Relaxed structures from a DFT study of interstitial H near the interface of Al2SiO5 on GaN(0001)

They can include metastable forms and reference structures, such as a clean host or a free molecule. Learned potentials proposed many of the starting structures, and made any amorphous part.

A periodic cell (Al30Ga75H5N75O76Si15, charge +1), relaxed in r2SCAN:
276
Lattice="11.4785 0 0 -0.4415 11.47 0 0.5053 -0.5656 23.5528" pbc="T T T"
N 3.591 0.912 0.023
N 10.278 7.827 0.05
N 7.236 8.593 0.048
N 0.992 10.12 0.034
N 0.474 1.649 0.064
N 2.699 3.949 0.077
N 8.076 5.535 0.071
N 9.382 10.855 0.083
Ga 8.457 0.691 0.534
Ga 5.387 1.485 0.49
Ga 3.637 7.517 0.541
Ga 7.569 3.728 0.575
Ga 4.514 4.499 0.566
Ga 1.412 5.279 0.616
Ga 9.877 5.989 0.604
Ga 6.697 6.811 0.626
Ga 0.58 8.315 0.648
Ga 5.844 9.814 0.572
Ga 2.814 10.542 0.592
Ga 2.251 2.18 0.69
Ga 10.706 2.989 0.676
Ga 8.94 9.062 0.725
Ga -0.329 11.363 0.722
N 8.47 0.673 2.501
N 5.398 1.439 2.472
N 7.597 3.732 2.529
N 4.513 4.487 2.54
N 3.615 7.55 2.531
N 5.845 9.872 2.532
N 2.294 2.183 2.614
N 10.695 2.97 2.61
N 1.424 5.285 2.57
N 9.827 6.027 2.564
N 6.723 6.8 2.581
N 0.561 8.322 2.583
N 8.948 9.088 2.64
N 2.756 10.609 2.553
N -0.345 11.368 2.638
Ga 6.71 0.178 3.177
Ga 3.646 0.916 3.196
Ga 8.911 2.458 3.184
Ga 5.83 3.22 3.168
Ga 2.751 3.99 3.189
Ga 11.144 4.761 3.221
Ga 8.048 5.52 3.187
Ga 4.946 6.277 3.169
Ga 1.882 7.052 3.229
Ga 10.275 7.804 3.231
Ga 7.156 8.584 3.207
Ga 4.077 9.33 3.178
Ga 1.004 10.103 3.237
Ga 9.354 10.884 3.235
Ga 0.533 1.688 3.259
N 6.717 0.179 5.138
N 8.923 2.46 5.14
N 5.831 3.227 5.126
N 8.049 5.523 5.144
N 4.945 6.287 5.129
N 4.069 9.348 5.143
N 3.63 0.927 5.156
N 0.537 1.69 5.204
N 2.742 3.986 5.151
N 11.143 4.757 5.166
N 1.867 7.059 5.177
N 10.268 7.825 5.179
N 7.155 8.592 5.16
N 0.987 10.117 5.187
N 9.364 10.887 5.18
Ga 11.573 -0.095 5.836
Ga 8.48 0.686 5.798
Ga 5.389 1.453 5.78
Ga 2.311 2.207 5.81
Ga 10.687 2.975 5.791
Ga 7.596 3.736 5.767
Ga 4.508 4.508 5.77
Ga 1.432 5.27 5.795
Ga 9.817 6.036 5.782
Ga 6.706 6.798 5.766
Ga 3.642 7.565 5.794
Ga 0.555 8.338 5.829
Ga 8.924 9.094 5.797
Ga 5.826 9.863 5.791
Ga 2.754 10.615 5.82
N 5.376 1.465 7.73
N 10.693 2.98 7.746
N 7.597 3.738 7.724
N 4.5 4.515 7.725
N 1.433 5.279 7.745
N 9.829 6.044 7.728
N 6.701 6.801 7.717
N 3.643 7.569 7.744
N 5.819 9.872 7.747
N 11.562 -0.093 7.807
N 8.49 0.691 7.752
N 2.299 2.207 7.785
N 0.564 8.361 7.787
N 8.927 9.096 7.754
N 2.742 10.618 7.789
Ga 6.707 0.199 8.347
Ga 8.047 5.541 8.307
Ga 3.635 0.926 8.407
Ga 0.518 1.7 8.398
Ga 8.93 2.479 8.372
Ga 5.818 3.251 8.359
Ga 2.75 4.01 8.386
Ga 11.149 4.765 8.358
Ga 4.943 6.286 8.397
Ga 1.888 7.063 8.389
Ga 10.27 7.831 8.371
Ga 7.15 8.583 8.359
Ga 4.064 9.332 8.431
Ga 9.341 10.87 8.426
Ga 0.987 10.14 8.476
N 8.068 5.562 10.237
N 6.696 0.234 10.277
N 8.94 2.503 10.341
N 5.809 3.27 10.311
N 11.164 4.765 10.317
N 1.897 7.065 10.325
N 10.302 7.829 10.316
N 7.137 8.578 10.298
N 3.626 0.928 10.38
N 0.494 1.699 10.38
N 2.738 4.014 10.359
N 4.939 6.269 10.359
N 4.059 9.314 10.393
N 9.295 10.868 10.415
N 0.973 10.181 10.507
Ga 7.59 3.811 10.845
Ga 5.388 1.475 10.936
Ga 2.284 2.219 10.876
Ga 9.825 6.053 10.851
Ga 6.714 6.793 10.894
Ga 5.839 9.888 10.896
Ga 11.47 -0.062 11.045
Ga 8.424 0.729 10.951
Ga 10.689 3.02 10.975
Ga 4.498 4.518 11.033
Ga 1.434 5.311 10.951
Ga 0.582 8.328 10.95
Ga 8.895 9.027 11.016
Ga 3.642 7.532 11.111
Ga 2.811 10.612 11.125
H 8.981 8.69 12.505
O 6.028 10.31 12.616
O 7.549 3.87 12.698
O 9.791 5.697 12.704
O 6.861 6.466 12.691
O 8.311 1.123 12.834
O 5.426 1.822 12.809
O 2.227 2.12 12.758
O 0.997 8.192 12.762
O 11.038 0.402 12.934
O 11.1 3.173 12.908
O 4.165 4.186 12.906
O 1.2 5.472 12.857
O 3.592 7.106 12.897
O 3.323 10.59 12.901
Al 7.073 2.308 13.396
Al 0.623 1.788 13.476
Al 11.15 4.865 13.472
Al 8.189 5.461 13.505
Al 3.857 2.273 13.614
Al 2.163 6.689 13.776
Al 9.443 0.227 13.868
Si 6.443 10.1 14.116
O 8.142 10.151 14.058
Si 0.569 8.839 14.184
Al 6.37 7.086 14.302
Si 4.3 4.803 14.43
O 1.337 10.233 14.434
Si 2.855 10.867 14.401
O 10.507 8.915 14.45
O 8.144 7.083 14.648
O 3.334 0.981 14.715
O 5.957 8.684 14.694
O 5.583 5.629 14.841
O 8.742 4.508 14.884
Al 8.86 8.675 14.875
O 7.115 2.428 15.066
O 4.123 3.292 15.129
O 2.967 5.54 15.086
O 1.172 7.563 15.088
O 6.477 -0.234 15.156
O 0.584 1.595 15.195
O 11.204 5.272 15.249
H 10.697 1.308 15.359
O 9.724 0.949 15.508
O 3.565 10.338 15.839
Si 9.773 4.792 16.013
Al 0.124 6.764 16.43
O 8.725 9.38 16.419
Si 6.638 2.446 16.55
Al 1.137 0.843 16.636
Al 5.642 -0.345 16.663
Al 3.632 2.414 16.726
O 5.272 1.535 16.801
O 10.157 3.39 16.81
O 1.799 3.475 16.852
Al 2.814 5.059 16.932
O 0.803 10.591 16.884
O 9.719 6.13 16.959
Al 9.456 1.54 17.235
O 6.597 3.89 17.215
O 2.726 0.996 17.36
O 1.475 6.154 17.416
O 11.189 8.158 17.393
Al 2.693 10.638 17.414
O 7.679 1.538 17.484
Al 0.291 3.275 17.672
O 3.902 6.607 17.678
O 6.733 6.78 17.732
O 3.993 3.888 17.754
Si 8.182 9.741 17.842
O 6.564 10.141 17.765
O 11.36 1.417 17.882
Si 0.418 9.428 17.972
Al 8.449 6.726 18.239
O 2.051 9.052 18.198
O 4.246 10.816 18.219
O 9.368 -0.214 18.281
Si 5.335 6.895 18.51
Al 2.424 7.31 18.455
Al 5.555 4.077 18.595
O 8.478 8.453 18.788
O 9.207 2.497 19.124
O 11.35 4.102 19.13
O 8.84 5.26 19.239
Al 5.463 10.049 19.22
O 11.251 10.2 19.198
Al 10.776 0.161 19.28
O 4.974 8.301 19.252
Al 7.547 1.709 19.371
O 5.387 5.583 19.541
O 6.219 2.814 19.628
Si 9.776 4.024 19.581
O 7.084 0.085 19.993
O 2.053 6.94 20.054
O 10.683 0.901 20.926
O 5.354 10.002 21.081
O 10.111 3.696 21.2
O 1.734 -0.399 21.29
O 7.762 2.041 21.263
O 1.434 2.545 21.288
O 2.321 4.714 21.299
O 9.371 7.291 21.28
O 6.352 7.494 21.34
O 8.045 9.837 21.333
O 4.635 2.651 21.398
O 0.216 5.973 21.437
O 0.233 8.613 21.44
O 2.927 9.024 21.356
Si 6.275 2.951 21.488
Al 0.456 4.204 21.541
O 6.731 4.492 21.484
Al 5.68 5.869 21.502
Si 2.441 6.338 21.491
O 4.062 6.667 21.489
Al 4.608 8.426 21.541
Si 6.757 10.775 21.486
Al 9.474 2.087 21.669
Al 7.926 8.125 21.707
Al 0.855 0.976 21.767
Al 3.061 3.199 21.782
Si 10.858 7.285 21.841
Si 1.514 9.565 21.811
H 4.044 0.343 22.555
H 8.524 4.976 22.604
H 9.886 10.216 22.616
N 7.185 -0.351 23.25
N 6.339 2.673 23.386
N 2.31 6.506 23.355
N 9.47 1.908 23.506
N 11.682 4.142 23.49
N 5.476 5.702 23.52
N 4.627 8.723 23.496

A periodic cell (Al30Ga75H5N75O76Si15, charge -1), relaxed in r2SCAN:
276
Lattice="11.4785 0 0 -0.4415 11.47 0 0.5053 -0.5656 23.5528" pbc="T T T"
N 3.597 0.922 0.029
N 7.245 8.607 0.035
N 1.003 10.133 0.038
N 0.478 1.661 0.059
N 2.704 3.963 0.088
N 8.084 5.55 0.075
N 10.29 7.842 0.061
N 9.39 10.87 0.074
Ga 8.466 0.721 0.505
Ga 5.394 1.496 0.503
Ga 3.646 7.533 0.541
Ga 7.581 3.732 0.557
Ga 4.518 4.515 0.586
Ga 1.423 5.292 0.632
Ga 9.885 6.001 0.612
Ga 6.706 6.827 0.625
Ga 5.855 9.829 0.565
Ga 2.828 10.552 0.593
Ga 2.254 2.19 0.692
Ga 10.698 3 0.654
Ga 0.593 8.328 0.658
Ga 8.943 9.078 0.721
Ga -0.322 11.376 0.72
N 8.483 0.684 2.482
N 5.411 1.443 2.479
N 7.611 3.737 2.519
N 3.63 7.557 2.532
N 5.861 9.877 2.529
N 2.306 2.188 2.612
N 10.702 2.975 2.595
N 4.525 4.495 2.553
N 1.438 5.29 2.579
N 9.838 6.034 2.567
N 6.737 6.808 2.58
N 0.574 8.327 2.587
N 8.959 9.096 2.634
N 2.771 10.614 2.552
N -0.333 11.374 2.633
Ga 6.729 0.183 3.18
Ga 3.659 0.921 3.201
Ga 8.923 2.462 3.184
Ga 5.846 3.224 3.174
Ga 2.764 3.993 3.2
Ga 11.155 4.763 3.221
Ga 8.058 5.523 3.189
Ga 4.961 6.286 3.178
Ga 1.899 7.056 3.235
Ga 10.284 7.812 3.234
Ga 7.17 8.591 3.214
Ga 4.094 9.336 3.182
Ga 1.018 10.11 3.24
Ga 9.363 10.893 3.231
Ga 0.543 1.696 3.256
N 6.739 0.178 5.138
N 8.939 2.456 5.135
N 5.851 3.224 5.128
N 8.063 5.519 5.143
N 4.966 6.287 5.133
N 4.092 9.345 5.14
N 3.651 0.927 5.152
N 0.556 1.692 5.193
N 2.762 3.984 5.152
N 11.159 4.755 5.161
N 1.889 7.053 5.173
N 10.279 7.823 5.174
N 7.176 8.591 5.162
N 1.006 10.113 5.18
N 9.381 10.886 5.169
Ga 11.591 -0.095 5.837
Ga 8.504 0.682 5.814
Ga 5.409 1.448 5.795
Ga 2.331 2.203 5.82
Ga 10.704 2.971 5.798
Ga 7.616 3.731 5.78
Ga 4.529 4.507 5.781
Ga 1.449 5.264 5.802
Ga 9.833 6.032 5.788
Ga 6.728 6.798 5.78
Ga 3.661 7.564 5.804
Ga 0.571 8.329 5.824
Ga 8.945 9.099 5.814
Ga 5.847 9.863 5.804
Ga 2.775 10.615 5.823
N 5.4 1.453 7.739
N 10.712 2.971 7.738
N 7.62 3.727 7.729
N 4.526 4.511 7.727
N 1.454 5.262 7.742
N 9.846 6.029 7.724
N 6.727 6.798 7.726
N 3.663 7.561 7.744
N 11.594 -0.101 7.783
N 8.524 0.676 7.759
N 2.329 2.199 7.777
N 0.58 8.329 7.76
N 8.956 9.098 7.761
N 5.846 9.865 7.752
N 2.77 10.611 7.772
Ga 8.069 5.529 8.326
Ga 6.743 0.191 8.369
Ga 3.65 0.912 8.434
Ga 0.545 1.688 8.41
Ga 8.956 2.464 8.395
Ga 5.839 3.242 8.374
Ga 2.776 3.996 8.403
Ga 11.17 4.75 8.371
Ga 4.965 6.283 8.412
Ga 1.907 7.046 8.396
Ga 10.29 7.815 8.377
Ga 7.181 8.584 8.381
Ga 4.082 9.329 8.444
Ga 1.008 10.112 8.455
Ga 9.397 10.87 8.478
N 6.744 0.223 10.29
N 0.529 1.714 10.34
N 5.832 3.261 10.315
N 11.184 4.752 10.316
N 8.087 5.545 10.251
N 1.921 7.029 10.326
N 10.314 7.796 10.313
N 7.176 8.58 10.316
N 3.644 0.909 10.402
N 8.962 2.486 10.351
N 2.779 4.008 10.357
N 4.966 6.271 10.366
N 4.078 9.309 10.387
N 1.01 10.088 10.397
N 9.397 10.872 10.445
Ga 5.414 1.455 10.942
Ga 2.3 2.211 10.935
Ga 7.615 3.787 10.864
Ga 9.848 6.029 10.875
Ga 6.742 6.792 10.907
Ga 0.6 8.297 10.927
Ga 5.852 9.883 10.905
Ga 8.492 0.7 11.005
Ga 10.721 2.99 10.985
Ga 1.459 5.279 10.966
Ga 8.952 9.047 11.03
Ga 4.527 4.517 11.052
Ga 3.656 7.535 11.118
Ga 11.656 -0.055 11.2
Ga 2.77 10.589 11.155
H 1.521 0.258 12.29
H 9.031 8.664 12.51
O 5.999 10.292 12.628
O 7.556 3.855 12.712
O 9.806 5.646 12.724
O 6.846 6.432 12.701
O 5.419 1.839 12.793
O 2.256 2.397 12.788
O 0.943 8.182 12.756
O 8.229 1.09 12.856
O 11.117 3.118 12.87
O 4.254 4.23 12.932
O 1.196 5.455 12.865
O 3.574 7.088 12.897
O 3.325 10.323 12.904
O 10.844 0.409 12.963
Al 0.662 1.648 13.425
Al 7.052 2.299 13.412
Al 11.17 4.779 13.48
Al 8.195 5.441 13.519
Al 3.851 2.295 13.604
Al 2.156 6.66 13.785
Al 9.384 0.243 13.952
Si 6.42 10.071 14.126
O 8.103 10.099 14.068
Si 0.544 8.809 14.191
Al 6.36 7.062 14.31
Si 2.858 10.784 14.357
Si 4.307 4.795 14.466
O 10.495 8.846 14.531
O 1.327 10.184 14.477
O 3.428 0.891 14.561
O 8.132 7.056 14.643
O 5.919 8.653 14.695
O 8.705 4.488 14.914
O 5.576 5.629 14.907
Al 8.829 8.656 14.883
O 0.765 1.66 15.127
O 7.046 2.43 15.086
O 2.964 5.533 15.108
O 1.158 7.527 15.087
O 6.44 -0.263 15.166
O 4.088 3.275 15.151
O 11.184 5.226 15.264
O 9.632 0.773 15.544
O 3.533 10.31 15.849
Si 9.751 4.761 16.029
Al 0.089 6.754 16.427
Al 1.018 0.795 16.529
O 8.644 9.24 16.471
Al 5.571 -0.351 16.648
Si 6.621 2.454 16.582
O 5.253 1.537 16.849
Al 3.569 2.426 16.751
O 10.096 3.377 16.869
O 1.773 3.508 16.925
Al 2.777 5.06 16.95
O 0.729 10.562 16.893
O 9.697 6.119 16.959
Al 9.455 1.431 17.067
O 6.567 3.906 17.234
O 2.646 0.98 17.272
O 1.457 6.176 17.421
O 11.159 8.123 17.445
Al 2.627 10.647 17.388
O 7.717 1.619 17.538
Al 0.245 3.236 17.683
O 3.889 6.627 17.697
O 3.971 3.897 17.779
O 6.711 6.795 17.753
O 6.517 10.14 17.779
O 11.305 1.393 17.878
Si 8.132 9.719 17.868
Si 0.375 9.415 17.995
Al 8.437 6.749 18.233
O 2.015 9.061 18.21
O 4.182 10.818 18.224
O 9.33 -0.257 18.292
Al 2.399 7.326 18.448
Si 5.315 6.909 18.531
Al 5.531 4.086 18.61
O 8.425 8.453 18.86
O 11.334 4.091 19.151
Al 5.418 10.076 19.221
O 11.223 10.193 19.229
Al 10.747 0.162 19.255
O 8.841 5.309 19.27
O 4.955 8.311 19.296
Al 7.532 1.735 19.387
O 9.172 2.535 19.391
Si 9.771 4.077 19.639
O 5.371 5.593 19.561
O 6.197 2.83 19.653
O 7.063 0.1 19.985
O 2.069 6.954 20.055
O 10.69 0.907 20.912
O 5.345 10.024 21.09
O 1.751 -0.378 21.299
O 7.689 1.998 21.334
O 1.429 2.561 21.304
O 10.127 3.794 21.271
O 2.333 4.722 21.309
O 9.392 7.303 21.298
O 6.359 7.496 21.343
O 8.038 9.864 21.34
O 4.618 2.615 21.424
O 2.932 9.036 21.36
Si 6.252 2.941 21.514
O 6.71 4.484 21.505
Al 5.677 5.875 21.508
O 0.272 6.011 21.463
Si 2.43 6.35 21.497
O 4.059 6.676 21.508
Al 4.614 8.431 21.519
O 0.24 8.639 21.452
Si 6.749 10.804 21.482
Al 9.45 2.134 21.559
Al 0.465 4.224 21.562
Al 7.935 8.144 21.682
Al 0.841 0.986 21.759
Al 3.057 3.203 21.797
Si 1.525 9.586 21.816
Si 10.877 7.308 21.857
H 4.056 0.359 22.561
H 8.548 4.996 22.608
H 9.899 10.23 22.608
N 7.184 -0.34 23.255
N 9.476 1.929 23.443
N 6.326 2.69 23.417
N 2.319 6.519 23.369
N 11.699 4.163 23.507
N 5.483 5.715 23.53
N 4.638 8.734 23.491

A periodic cell (Al30Ga75H5N75O76Si15, charge -1), relaxed in r2SCAN:
276
Lattice="11.4785 0 0 -0.4415 11.47 0 0.5053 -0.5656 23.5528" pbc="T T T"
N 3.571 0.923 0.032
N 7.221 8.611 0.019
N 0.45 1.667 0.063
N 2.683 3.962 0.079
N 8.06 5.554 0.079
N 10.27 7.85 0.069
N 0.978 10.134 0.051
N 9.365 10.875 0.076
Ga 8.439 0.725 0.499
Ga 5.367 1.497 0.499
Ga 7.552 3.735 0.55
Ga 3.618 7.535 0.523
Ga 5.831 9.83 0.548
Ga 10.671 3.007 0.65
Ga 4.495 4.514 0.576
Ga 1.404 5.297 0.623
Ga 9.864 6.005 0.607
Ga 6.68 6.834 0.609
Ga 2.806 10.55 0.588
Ga 2.227 2.192 0.685
Ga 0.573 8.329 0.663
Ga 8.914 9.082 0.712
Ga -0.346 11.381 0.719
N 8.461 0.684 2.483
N 5.386 1.442 2.481
N 7.588 3.737 2.518
N 4.501 4.493 2.55
N 3.606 7.558 2.529
N 5.837 9.877 2.522
N 2.282 2.187 2.612
N 10.68 2.976 2.597
N 1.418 5.29 2.579
N 9.818 6.036 2.567
N 6.714 6.808 2.573
N 0.553 8.33 2.595
N 8.937 9.098 2.633
N 2.748 10.614 2.554
N -0.356 11.375 2.638
Ga 6.706 0.181 3.169
Ga 3.635 0.92 3.197
Ga 8.901 2.463 3.176
Ga 5.824 3.224 3.163
Ga 2.741 3.992 3.192
Ga 11.134 4.764 3.215
Ga 8.037 5.523 3.177
Ga 4.937 6.285 3.163
Ga 1.877 7.057 3.232
Ga 10.264 7.813 3.229
Ga 7.146 8.591 3.2
Ga 4.071 9.335 3.172
Ga 0.996 10.112 3.239
Ga 9.341 10.893 3.227
Ga 0.519 1.696 3.254
N 6.719 0.176 5.133
N 8.921 2.453 5.134
N 5.831 3.221 5.123
N 8.047 5.515 5.136
N 4.943 6.282 5.124
N 4.068 9.345 5.138
N 3.628 0.923 5.158
N 0.534 1.686 5.2
N 2.739 3.979 5.15
N 11.14 4.751 5.16
N 1.866 7.055 5.178
N 10.265 7.823 5.177
N 7.155 8.588 5.153
N 0.985 10.116 5.188
N 9.362 10.884 5.174
Ga 11.57 -0.099 5.843
Ga 8.481 0.68 5.805
Ga 5.39 1.445 5.783
Ga 2.308 2.2 5.818
Ga 10.684 2.969 5.794
Ga 7.596 3.727 5.767
Ga 4.506 4.501 5.766
Ga 1.429 5.263 5.794
Ga 9.816 6.031 5.779
Ga 6.707 6.791 5.759
Ga 3.642 7.561 5.792
Ga 0.554 8.335 5.831
Ga 8.923 9.093 5.799
Ga 5.827 9.86 5.787
Ga 2.753 10.61 5.825
N 5.383 1.447 7.731
N 10.696 2.966 7.743
N 7.604 3.717 7.72
N 4.502 4.496 7.715
N 1.437 5.262 7.736
N 9.836 6.031 7.72
N 6.709 6.784 7.704
N 3.65 7.556 7.736
N 5.829 9.86 7.738
N 11.567 -0.11 7.808
N 8.501 0.672 7.758
N 2.305 2.191 7.786
N 0.572 8.348 7.783
N 8.934 9.085 7.75
N 2.749 10.603 7.79
Ga 8.055 5.522 8.304
Ga 6.718 0.181 8.359
Ga 3.641 0.909 8.422
Ga 0.521 1.685 8.412
Ga 8.94 2.459 8.391
Ga 5.822 3.237 8.362
Ga 2.752 3.996 8.398
Ga 11.157 4.75 8.366
Ga 4.95 6.266 8.385
Ga 1.894 7.043 8.389
Ga 10.278 7.818 8.375
Ga 7.156 8.567 8.356
Ga 4.078 9.318 8.433
Ga 0.994 10.125 8.493
Ga 9.353 10.85 8.455
N 8.081 5.53 10.225
N 6.714 0.208 10.284
N 5.816 3.251 10.306
N 11.175 4.746 10.309
N 4.953 6.236 10.329
N 1.914 7.034 10.311
N 10.316 7.81 10.309
N 7.145 8.55 10.282
N 3.641 0.898 10.393
N 0.501 1.678 10.37
N 8.954 2.469 10.353
N 2.743 3.995 10.36
N 4.088 9.289 10.385
N 9.317 10.828 10.441
N 0.991 10.155 10.507
Ga 9.837 6.033 10.848
Ga 5.408 1.456 10.94
Ga 2.287 2.195 10.89
Ga 7.601 3.78 10.852
Ga 6.724 6.763 10.874
Ga 5.861 9.861 10.921
Ga 8.445 0.688 10.991
Ga 10.706 3.004 11.006
Ga 4.503 4.499 11.045
Ga 1.438 5.29 10.992
Ga 0.598 8.299 10.967
Ga 8.904 8.985 11.04
Ga 11.496 -0.084 11.103
Ga 3.663 7.5 11.091
Ga 2.827 10.569 11.141
H 8.893 8.534 12.501
O 6.208 10.269 12.621
O 2.235 2.104 12.748
O 7.571 3.81 12.697
O 9.784 5.708 12.684
O 6.83 6.383 12.654
O 1.057 8.053 12.74
O 5.469 1.789 12.8
O 11.066 0.498 12.897
O 8.345 1.045 12.862
O 11.111 3.224 12.897
O 4.171 4.129 12.901
O 1.211 5.453 12.884
O 3.669 7.022 12.856
O 3.356 10.381 12.896
H 10.893 9.636 13.175
Al 7.119 2.242 13.415
Al 0.619 1.849 13.53
Al 11.131 4.904 13.523
Al 8.19 5.417 13.498
Al 3.871 2.225 13.596
Al 2.186 6.769 13.737
Al 9.54 0.179 13.906
Si 0.419 8.892 14.04
Si 6.568 10.03 14.142
O 8.288 10.016 14.124
Al 6.318 7.018 14.254
Si 4.261 4.755 14.43
O 1.297 10.257 14.412
Si 2.847 10.77 14.373
O 3.471 0.872 14.615
O 8.076 6.97 14.628
O 5.974 8.631 14.659
O 8.867 4.442 14.808
O 5.565 5.559 14.827
O 10.628 8.194 14.943
O 1.426 7.748 15.033
Al 8.888 8.486 15.01
O 7.141 2.418 15.085
O 4.078 3.237 15.122
O 2.955 5.518 15.075
O 6.554 -0.308 15.174
O 0.792 1.804 15.206
O 11.167 5.423 15.283
O 9.756 0.803 15.471
O 3.559 10.286 15.843
Si 9.743 4.901 16.026
Al 0.172 7.087 16.187
O 8.617 9.177 16.538
Al 5.619 -0.397 16.635
Al 1.036 0.868 16.577
Si 6.679 2.448 16.574
Al 3.636 2.434 16.745
O 5.323 1.523 16.83
Al 9.535 1.67 16.89
O 10.123 3.485 16.853
Al 2.744 5.121 16.923
O 0.727 10.617 16.877
O 1.76 3.577 16.999
O 9.43 6.148 16.974
O 6.615 3.902 17.217
O 2.674 1.021 17.284
O 1.407 6.269 17.298
Al 2.643 10.672 17.373
O 7.83 1.646 17.506
O 11.193 8.156 17.555
Al 0.236 3.345 17.737
O 4.014 3.93 17.711
O 3.814 6.648 17.717
O 6.594 6.777 17.756
O 6.485 10.105 17.784
O 11.243 1.462 17.863
Si 8.102 9.672 17.938
Si 0.385 9.491 18.023
O 2.026 9.129 18.225
O 4.189 10.846 18.209
Al 8.308 6.71 18.265
O 9.281 -0.371 18.411
Al 2.289 7.358 18.405
Al 5.555 4.107 18.58
Si 5.222 6.914 18.563
O 8.308 8.391 18.937
Al 10.683 0.198 19.249
O 11.289 4.147 19.224
Al 5.387 10.087 19.229
O 11.289 10.321 19.248
O 8.749 5.309 19.342
O 4.9 8.319 19.344
Al 7.547 1.721 19.365
O 9.159 2.56 19.456
O 6.208 2.83 19.623
O 5.314 5.581 19.576
Si 9.717 4.113 19.702
O 7.016 0.104 19.973
O 2.038 6.953 20.023
O 10.665 0.925 20.923
O 5.313 10.036 21.102
O 1.766 -0.357 21.34
O 7.657 1.973 21.343
O 1.405 2.566 21.3
O 10.088 3.825 21.326
O 2.305 4.726 21.301
O 9.378 7.298 21.313
O 6.331 7.484 21.344
O 8.007 9.877 21.346
O 4.598 2.616 21.397
O 2.895 9.016 21.37
Si 6.231 2.933 21.491
Al 0.443 4.234 21.549
O 6.681 4.478 21.503
Al 5.639 5.866 21.502
O 0.284 6.038 21.483
Si 2.383 6.36 21.475
O 4.019 6.674 21.51
Al 4.586 8.426 21.487
O 0.204 8.668 21.456
Si 6.718 10.819 21.479
Al 9.421 2.146 21.557
Al 7.911 8.147 21.642
Al 0.817 0.992 21.756
Al 3.037 3.208 21.782
Si 1.503 9.595 21.827
Si 10.861 7.326 21.864
H 4.025 0.356 22.564
H 8.53 4.999 22.611
H 9.875 10.236 22.609
N 7.157 -0.336 23.259
N 9.448 1.934 23.447
N 6.298 2.69 23.415
N 2.294 6.521 23.372
N 11.68 4.169 23.508
N 5.457 5.714 23.529
N 4.612 8.735 23.485
